trimolybdenum silicide [Pm-3n], Ca diffusion by exchange with a vacancy, Mo-site substitutional–vacancy pair, vacancy also on the Mo site | PBEsol on r2SCAN geometries (remark: not checked against measurements; activation energies built on it missed their lab check) | migration barrier (along [010]): 4.18 eV | upper bound on the migration barrier (in all three dimensions): 4.34 eV | top of the highest hop in which the guest moves (above the lowest guest-vacancy pair): 4.18 eV
titanium monosilicide [Pnma], Pt diffusion by exchange with a vacancy, replacing silicon, paired with a silicon vacancy, with b < c < a | r²SCAN (remark: not checked against measurements; an upper bound; activation energies built on it missed their lab check) | migration barrier (along [010]): 3.22 eV | upper bound on the migration barrier (in all three dimensions): 3.27 eV | top of the highest hop in which the guest moves (above the lowest guest-vacancy pair): 0.75 eV
diffusion of the interstitial F along the Σ3 (112)[1-10] symmetric tilt grain boundary in L12 Al3Sc | RPBE (remark: not checked against measurements) | migration barrier (along [1-10]): 0.57 eV | migration barrier (along [11-1]): 1.12 eV | migration barrier in the easiest direction minus the bulk's: 0.08 eV | migration barrier in the easiest direction minus the bulk's, plus the segregation energy: -0.92 eV
nickel disilicide [Fm-3m], Pd diffusion by exchange with a vacancy, Si-site substitutional–vacancy pair, vacancy also on the Si site | optB86b-vdW on r2SCAN geometries (remark: not checked against measurements; a lower, disordered structure isn't counted; activation energies built on it missed their lab check) | migration barrier (in all three dimensions): 1.50 eV | top of the highest hop in which the guest moves (above the lowest guest-vacancy pair): 1.50 eV
diffusion of the Si vacancy along the coincidence interface of C54 TiSi2(001) with N-terminated TiN(111), surface cells 7:19, twist θ = 4.2°, ε(TiN) = -3.1% and -3.6%, a < b < c | RPBE (remark: the same calculation in r2SCAN missed its lab check; an idealized interface) | migration barrier (along [110]): 1.01 eV | migration barrier (in the plane, perpendicular to [110]): 1.01 eV | migration barrier in the easiest direction minus the bulk's: 0.61 eV | migration barrier in the easiest direction minus the bulk's, plus the segregation energy: -2.21 eV
vanadium mononitride [P-6m2], Ni diffusion by exchange with a vacancy, replacing vanadium, with a vanadium-site vacancy as its partner | PBEsol on r2SCAN geometries (remark: not checked against measurements; activation energies built on it missed their lab check) | migration barrier (within the (001) plane): 2.33 eV | upper bound on the migration barrier (in all three dimensions): 2.97 eV | top of the highest hop in which the guest moves (above the lowest guest-vacancy pair): 1.94 eV
B3 aluminum arsenide, migration of the S interstitial, path: the lowest for long-range travel, charge 0 | r²SCAN (remark: not checked against measurements) | migration barrier: 0.84 eV | migration volume (positive if pressure raises the barrier): 2.9 Å³ | slope of the migration barrier with tensile biaxial strain in the (001) plane (minimum over orientations): -41 meV/% | slope of the migration barrier with tensile biaxial strain in the (001) plane (maximum over orientations): 38 meV/% | slope of the migration barrier with tensile strain under uniaxial stress along [110] (minimum over orientations): -32 meV/% | slope of the migration barrier with tensile strain under uniaxial stress along [110] (maximum over orientations): 69 meV/%
rutile stannic oxide, migration of the Hf interstitial, path: the lowest for long-range travel along one line, charge +4 | r²SCAN (remark: not checked against measurements) | migration barrier: 1.18 eV | migration volume (positive if pressure raises the barrier): 2.0 Å³ | slope of the migration barrier with tensile biaxial strain in the (001) plane: -148 meV/% | slope of the migration barrier with tensile strain under uniaxial stress along [100]: -30 meV/%
TaN [P-62m], Ge migration by the interstitial mechanism | PBEsol on r2SCAN geometries (remark: not checked against measurements) | migration barrier (along [001]): 3.89 eV | upper bound on the migration barrier (in all three dimensions): 4.02 eV | energy of the true interstitial above the lowest form, where it takes a host atom's site: 2.23 eV | migration barrier as a true interstitial, never resting on a host atom's site: 1.79 eV
platinum dialuminide [Fm-3m], Sb diffusion by exchange with a vacancy, Al-site substitutional–vacancy pair, vacancy also on the Al site | r²SCAN (remark: not checked against measurements; activation energies built on it missed their lab check) | migration barrier (in all three dimensions): 1.44 eV | top of the highest hop in which the guest moves (above the lowest guest-vacancy pair): 1.44 eV
TaB2 [P6/mmm], Ti migration by the vacancy mechanism, on Ta's site, paired with a vacancy of Ta | RPBE on r2SCAN geometries (remark: not checked against measurements; activation energies built on it missed their lab check) | migration barrier (within the (001) plane): 6.05 eV | upper bound on the migration barrier (in all three dimensions): 8.02 eV | top of the highest hop in which the guest moves (above the lowest guest-vacancy pair): 4.97 eV
diffusion of the pair of substitutional O and a vacancy on N sites along the Σ17 (410)[001] symmetric tilt grain boundary in rock-salt TiN | RPBE (remark: not checked against measurements) | migration barrier (along [001]): 2.44 eV | migration barrier (along [1-40]): 2.88 eV | migration barrier in the easiest direction minus the bulk's: -0.57 eV | migration barrier in the easiest direction minus the bulk's, plus the segregation energy: -0.65 eV
RuSi [Pm-3m], Cd migration by the vacancy mechanism, on Si's site, paired with a vacancy of Si | RPBE on r2SCAN geometries (remark: not checked against measurements; activation energies built on it missed their lab check) | migration barrier (in all three dimensions): 1.94 eV | top of the highest hop in which the guest moves (above the lowest guest-vacancy pair): 1.94 eV
rhodium silicide [Pnma], migration of the Re interstitial, lattice parameters b < a < c | RPBE on r2SCAN geometries (remark: not checked against measurements) | migration barrier (along [010]): 1.34 eV | migration barrier (within the (001) plane): 2.20 eV | migration barrier (in all three dimensions): 2.35 eV | solution energy at the highest saddle (against bulk Re): 5.11 eV | energy of the true interstitial above the lowest form, where it takes a host atom's site: 0.35 eV | migration barrier as a true interstitial, never resting on a host atom's site: 0.99 eV
diffusion of the pair of substitutional P and a vacancy on Ru sites along the Σ9 (221)[1-10] symmetric tilt grain boundary in CsCl-type RuAl | r²SCAN (remark: not checked against measurements; the defect's lowest form includes an antisite, and might come apart; a path might leave an antisite behind) | migration barrier (along [1-10]): 2.17 eV | migration barrier (along [11-4]): 3.05 eV | migration barrier in the easiest direction minus the bulk's: -0.30 eV | migration barrier in the easiest direction minus the bulk's, plus the segregation energy: -2.96 eV
trinickel silicide [Pm-3m], Y diffusion by exchange with a vacancy, Ni-site substitutional–vacancy pair, vacancy also on the Ni site | RPBE on r2SCAN geometries (remark: not checked against measurements; activation energies built on it missed their lab check) | migration barrier (in all three dimensions): 1.83 eV | top of the highest hop in which the guest moves (above the lowest guest-vacancy pair): 1.83 eV
titanium [P63/mmc], migration of the Be interstitial | r²SCAN (remark: not checked against measurements; activation energies built on it missed their lab check) | migration barrier (along [001]): 0.53 eV | migration barrier (in all three dimensions): 0.55 eV
TiSi2 [Cmcm], Cr migration by the vacancy mechanism, on Ti's site, paired with a vacancy of Ti, axes a < c < b | optB86b-vdW on r2SCAN geometries (remark: not checked against measurements; an upper bound; activation energies built on it missed their lab check) | migration barrier (along [001]): 4.56 eV | upper bound on the migration barrier (within the (010) plane): 5.06 eV | upper bound on the migration barrier (in all three dimensions): 6.17 eV | top of the highest hop in which the guest moves (above the lowest guest-vacancy pair): 3.29 eV
molybdenum monocarbide [P-6m2], migration of the Sn interstitial | RPBE on r2SCAN geometries (remark: not checked against measurements) | migration barrier (within the (001) plane): 3.00 eV | upper bound on the migration barrier (in all three dimensions): 4.16 eV | solution energy at the highest saddle (against bulk Sn): 14.28 eV
cubic boron arsenide [F-43m], migration of the Cr interstitial, path: the lowest for long-range travel, charge +1 | HSE (remark: not checked against measurements) | migration barrier: 1.73 eV | migration volume (positive if pressure raises the barrier): 4.5 Å³ | slope of the migration barrier with tensile biaxial strain in the (001) plane: -62 meV/% | slope of the migration barrier with tensile strain under uniaxial stress along [110] (minimum over orientations): -72 meV/% | slope of the migration barrier with tensile strain under uniaxial stress along [110] (maximum over orientations): 11 meV/%
Ni2Al3 [P-3m1], Os migration by the vacancy mechanism, on Ni's site, paired with a vacancy of Ni | r²SCAN (remark: not checked against measurements; activation energies built on it missed their lab check) | migration barrier (within the (001) plane): 2.92 eV | upper bound on the migration barrier (in all three dimensions): 3.14 eV | top of the highest hop in which the guest moves (above the lowest guest-vacancy pair): 2.92 eV
hexagonal lanthana [P-3m1], migration of the Ta interstitial, path: the lowest for long-range travel within one plane, charge +2 | GGA-PBEsol (remark: not checked against measurements) | migration barrier: 2.31 eV
titanium monocarbide [Fm-3m], Sb diffusion by exchange with a vacancy, C-site substitutional–vacancy pair, vacancy also on the C site | optB86b-vdW on r2SCAN geometries (remark: not checked against measurements; activation energies built on it missed their lab check) | migration barrier (in all three dimensions): 2.98 eV | top of the highest hop in which the guest moves (above the lowest guest-vacancy pair): 1.93 eV
W [Pm-3n], Ga migration by the vacancy mechanism, on W's site, paired with a vacancy of W | r²SCAN (remark: not checked against measurements) | migration barrier (in all three dimensions): 3.07 eV | top of the highest hop in which the guest moves (above the lowest guest-vacancy pair): 2.01 eV | solute-vacancy binding energy (positive if they attract): 0.30 eV
cubic zinc(II) selenide, migration of the Na interstitial, path: the lowest for long-range travel, charge +1 | r²SCAN (remark: not checked against measurements) | migration barrier: 0.93 eV | migration volume (positive if pressure raises the barrier): 6.4 Å³ | slope of the migration barrier with tensile biaxial strain in the (001) plane: -21 meV/% | slope of the migration barrier with tensile strain under uniaxial stress along [110] (minimum over orientations): -34 meV/% | slope of the migration barrier with tensile strain under uniaxial stress along [110] (maximum over orientations): 12 meV/%
TiTaN2 [I41/amd], migration of the Ga interstitial, chemically ordered alloy | r²SCAN (remark: not checked against measurements) | migration barrier (along [010]): 1.39 eV | migration barrier (in all three dimensions): 1.69 eV | solution energy at the highest saddle (against bulk Ga): 10.42 eV | energy of the true interstitial above the lowest form, where it takes a host atom's site: 1.03 eV | migration barrier as a true interstitial, never resting on a host atom's site: 0.37 eV
diffusion of the pair of substitutional W and a vacancy on Si sites in bulk C11b MoSi2 | RPBE (remark: not checked against measurements) | migration barrier: 1.04 eV
hafnium diboride [P6/mmm], Ta diffusion by exchange with a vacancy, Hf-site substitutional–vacancy pair, vacancy also on the Hf site | r²SCAN (remark: not checked against measurements; activation energies built on it missed their lab check) | migration barrier (within the (001) plane): 7.34 eV | upper bound on the migration barrier (in all three dimensions): 9.07 eV | top of the highest hop in which the guest moves (above the lowest guest-vacancy pair): 7.34 eV
Nb4N3 [I4/mmm], Mn diffusion by exchange with a vacancy, Nb-site substitutional–vacancy pair, vacancy also on the Nb site | optB86b-vdW on r2SCAN geometries (remark: not checked against measurements; activation energies built on it missed their lab check) | migration barrier (within the (001) plane): 3.17 eV | upper bound on the migration barrier (in all three dimensions): 3.52 eV | top of the highest hop in which the guest moves (above the lowest guest-vacancy pair): 1.04 eV
Ru2Al3 [I4/mmm], Mg diffusion by exchange with a vacancy, Al-site substitutional–vacancy pair, vacancy also on the Al site | optB86b-vdW on r2SCAN geometries (remark: not checked against measurements; an upper bound; activation energies built on it missed their lab check) | migration barrier (within the (001) plane): 0.98 eV | upper bound on the migration barrier (in all three dimensions): 3.42 eV | top of the highest hop in which the guest moves (above the lowest guest-vacancy pair): 0.50 eV
W2C [P-31m], Ir migration by the interstitial mechanism | r²SCAN (remark: not checked against measurements) | migration barrier (within the (001) plane): 1.31 eV | migration barrier (in all three dimensions): 2.32 eV | solution energy at the highest saddle (against bulk Ir): 6.15 eV
iridium monosilicide [Pnma], Cr diffusion by exchange with a vacancy, Ir sublattice, paired with V_Ir, lattice parameters b < a < c | PBEsol on r2SCAN geometries (remark: not checked against measurements; activation energies built on it missed their lab check) | migration barrier (along [010]): 3.13 eV | upper bound on the migration barrier (in all three dimensions): 3.25 eV | top of the highest hop in which the guest moves (above the lowest guest-vacancy pair): 3.25 eV